the surface reaction CH3C(CH2)(O)C(CH2)CH2(ads) + O(ads) → CH3C(CH2)(O)C(CH)CH2(ads) + OH(ads) on Ru(10-11) was studied in harmonic transition-state theory on RPBE//rev-vdW-DF2, where its log10 of the forward reaction rate per site in s⁻¹ at unit coverages and 200 °C equals -2.7, its log10 of the forward reaction rate per site in s⁻¹ at unit coverages and 300 °C equals 0.0, its log10 of the forward reaction rate per site in s⁻¹ at unit coverages and 400 °C equals 2.0 and its log10 of the reverse rate constant in s⁻¹ at 300 °C, per site at unit coverages equals 2.7. the reaction MoO(acac)2(OH)* → MoO2(acac)2* + H* on Mo(321) (acac: acetylacetonate) was studied in harmonic transition-state theory on optB88-vdW//rev-vdW-DF2 (remark: the same calculation in rev-vdW-DF2 missed its lab check on barriers), where its lg(k_fwd/s⁻¹) at 200 °C equals 6.7, its lg(k_fwd/s⁻¹) at 300 °C equals 7.9 and its lg(k_fwd/s⁻¹) at 400 °C equals 8.7.